r2SCAN predicts that an O atom (bonded to 2 Ga and 1 Zn; 1.90 Å from the defect) at interstitial H (charge -1; as a hydroxyl; nearest metals Ga at 2.3 Å, Ga at 2.4 Å, Ga at 2.7 Å, Zn at 2.7 Å and Zn at 2.7 Å) in amorphous form of InGaZnO<sub>4</sub> (remark: not checked against measurements; a learned potential made the glass; the structure isn't a minimum in HSE06; it may ionize in a larger cell; metals trap two of the electrons, and in HSE06 such forms are almost never as stable as charge +1; includes a lasting rearrangement of the glass; without the cell's charged background, about 0.2 eV higher per unit of positive charge; with the core hole its sign may differ) has an initial-state O 1s core-level binding energy shift relative to the O average in the defect-free film of 0.25 eV and an O 1s binding energy shift in the initial-state approximation, relative to the same atom without the defect of 0.23 eV.
LAK on r²SCAN geometries gives an O atom (bonded to 4 Zn; 2.96 Å from the defect) at an O vacancy holding two H (charge 0; as two H on metals; the missing O was bonded to 1 Ga and 3 Zn; nearest metals Ga at 1.9 Å, Zn at 2.0 Å, Zn at 2.0 Å, Zn at 2.3 Å and Ga at 3.4 Å) in amorphous In-Ga-Zn oxide (In:Ga:Zn = 1:3:6) (remark: such values missed their lab check; a learned potential made the glass) a ¹⁷O NMR quadrupolar coupling parameter C_Q of -3.06 MHz.
PBEsol gives Pca2₁ Hf<sub>0.5</sub>Zr<sub>0.5</sub>O<sub>2</sub> with 6.25% Ge on the cation sites ((001) film, 0% biaxial strain, Hf<sub>15</sub>Zr<sub>15</sub>Ge<sub>2</sub>O<sub>64</sub> SQS cell, homogeneous polarization switching via Pbcm with O crossing the cation planes) (remark: not checked against measurements) a switching barrier E<sub>b</sub> of 162.9 meV per formula unit, an energy difference between the reversed and initial states at fixed dopant positions of 0.6 meV per formula unit and a spontaneous polarization P<sub>s</sub> (half the switched charge along c) of 76.1 μC cm⁻².
HISS gives a mercury dopant on a zirconium site in monoclinic zirconia [P2<sub>1</sub>/c, No. 14] (M<sub>tot</sub> = 1 μ_B at q = +1, M<sub>tot</sub> = 0 μ_B at q = 0, metastable state at q = +1) a mass-weighted structural difference ΔQ = (Σ m<sub>i</sub> ΔR_i²)^½ between charge states +1 and 0 of 2.56 amu^½ Å and a max. atomic displacement, +1/0 of 0.17 Å.
rev-vdW-DF2//PBE0-D3(BJ) gives the gas-phase reaction SiCl2(CH3)2 → C2H6 + SiCl2 (remark: not checked against measurements) a heat of reaction, ΔH, at 298 K of 189.2 kJ mol⁻¹.
LDA gives B-doped wurtzite AlN with B on 8.33% of cation sites (stress-free, Al<sub>44</sub>B<sub>4</sub>N<sub>48</sub> SQS supercell, one configuration) (remark: not checked against measurements) an a-axis lattice constant of 3.046 Å and a c of 4.876 Å.
rev-vdW-DF2 gives the band of the antisymmetric C-H stretch of CH3 bonded to Si (6 modes per cell) at the reacting site after the step SiMe3Cl → SiMe3* + Cl* on Si(100)-p(2×2) (clean, buckled dimers) (slab model with a cell area of 1.2 nm²) (remark: not checked against measurements; the product may have lower forms) an integrated IR absorption intensity per cell, polarised along the surface normal of 15 km/mol.
transition-state theory on r²SCAN+rVV10 predicts that the reaction Ru(tmm)(CO)3 → Ru(tmm)(CO)2* + CO* (Ru(tmm)(CO)3 = tricarbonyl(trimethylenemethane)ruthenium) at a full inhibitor layer of bis(dimethylamino)dimethylsilane (bound by SiMe2(NMe2)2 → SiC6H17N2* + ½ H2; 2.0 per nm²), less one molecule per cell, on bare Mo(110) surface (supercell area 1.54 nm², p<sub>gas</sub> = 10 Pa) (remark: not checked against measurements; an unconfirmed saddle; the inhibitors move aside, over an unknown barrier; with estimated vibrations) has an Arrhenius activation energy at 250 °C, relative to the adsorbed state of 0.42 eV, a log10 of the frequency factor for reaction of the adsorbed molecule in s⁻¹ at 250 °C of 13.1, a log10 of the forward rate constant from the adsorbed state (s⁻¹) at 250 °C of 9.0, a base-10 logarithm of the reverse rate coefficient in s⁻¹ at 250 °C of 12.5 and a log10 of the forward turnover frequency in s⁻¹ at 250 °C, neglecting the reverse reaction of 4.2.
B2GP-PLYP-D3(BJ)//ωB97X-D3(BJ) predicts that the gas-phase dissociation CHF2CF2CHF2 → CHF2CF2CHF + F (parent molecule: 1,1,2,2,3,3-hexafluoropropane) (remark: not checked against measurements) has a BDE at 0 K of 4.90 eV.
binary-encounter-Bethe (BEB) theory on Hartree-Fock orbitals with an ωB97M-V threshold predicts that gaseous SnMe3(NH2) (name: amidotrimethyltin) (remark: not checked against measurements) has a maximum total electron ionization cross section σ<sub>max</sub> of 15.4 Å² and an electron energy at the ionization cross section maximum of 70 eV.
rev-vdW-DF2//r²SCAN+rVV10 gives SiH<sub>4</sub> adsorbed on bare rutile-phase SnO<sub>2</sub>(110) (molecular adsorption, coverage 0.78 nm⁻²) (remark: not checked against measurements; depends on the slab's thickness; at best metastable, as a reacted form is lower in r2SCAN+rVV10) a ΔE<sub>ads</sub> (negative means binding) of -0.51 eV.
PBE0-D3(BJ) gives gaseous [V(NH2)4]2 (remark: a ground state's spin is unsure) a singlet–triplet gap, E(triplet) − E(singlet) of 0.6 kJ mol⁻¹.
r²SCAN+rVV10//rev-vdW-DF2 predicts that Si<sub>2</sub>H<sub>6</sub> on Ir(111) with 11.6 preadsorbed F atoms per nm² (periodic surface cell of 1.03 square nanometres) (remark: the same calculation in rev-vdW-DF2 missed its lab check on clean surfaces; a pose with a barely broken bond is lower; an adsorbate has partly split; an adsorbed state may be short-lived; it may split as it lands) has a binding energy to the surface (negative if bound) of -4.22 eV.
PBE0-D3(BJ)//ωB97X-D3(BJ) predicts that the gas-phase dissociation SiCl3(NiPr2) → SiCl2(NiPr2) + Cl (remark: not checked against measurements) has a BDE at 0 K of 4.64 eV.
r²SCAN on PBEsol geometries gives Ta solute substituting for Rh at the edge dislocation with Burgers vector 1/2⟨110⟩ in rhodium [Fm-3m, No. 225] (1/2⟨110⟩(111) slip system, dislocation line along ⟨112⟩, one defect every 9.3 Å along the dislocation) (remark: this method missed its lab check in other metals) a dislocation binding energy E<sub>b</sub> (E<sub>b</sub> > 0 means attraction) of 0.46 eV.
r²SCAN on HSE06 geometries predicts that a carbon dopant on an aluminum site complexed with a native oxygen interstitial in alpha-alumina [R-3c, No. 167] (charge 0, spin 1/2, about C1 symmetry, nucleus: O with 4 Al at 1.82 to 2.08 Å, 2.23 Å from the atom with the most spin) (remark: this charge is never the stable one) has a nuclear quadrupole coupling constant of ¹⁷O of -1.97 MHz and a site spin magnetisation (Voronoi-cell integration) of 0.060 electrons.